Calculated properties

| Formula | System | Functional | Remark | Cobalt-nitrogen distance in the activated complex (bond being broken) [Å] | net QTAIM charge on the adsorbate in the transition state [e] | ΔZPE‡ (forward) [eV] |
|---|---|---|---|---|---|---|
| reaction Co(iPr-dad)* → Co* + iPr-dad* on Si-terminated CoSi2(111) | iPr-dad: 1,4-diisopropyl-1,4-diazabutadiene | rev-vdW-DF2 | the saddle has no imaginary mode on a rigid slab; the surface itself rearranges; a much lower path may exist; DFT didn't follow the whole path | 2.06 | -1.45 | -0.03 |